Crystal  System  Theory  Remark  Result
unsaturated bond on a C atom bonded to three Si atoms, close to the interface of Al2O3 on 4H-SiC(0001)  1.0 Å into the 4H-SiC from interface 2, the C face, (000-1), of 4H-SiC against Al2O3, total charge +1, reaction: among the atoms of C-H + H on an anion, a step that breaks C-H, O-Al and O-H and forms C-H, O-H and Al-O  HSE06  one path at one site in one model; a more direct path may be much lower; not checked against measurements  forward barrier 1.77 eV; reverse barrier 1.25 eV
N vacancy near the interface of SiO2 on the polar faces of GaN  1.3 Å into the GaN from interface 1, the Ga face, (0001), of GaN against SiO2, total charge +2, reaction: H in the N vacancy → the vacancy + H on a nearby anion  HISS  one path at one site in one model; not checked against measurements  forward barrier 1.48 eV; reverse barrier 1.89 eV; reaction energy (final less initial state) -0.41 eV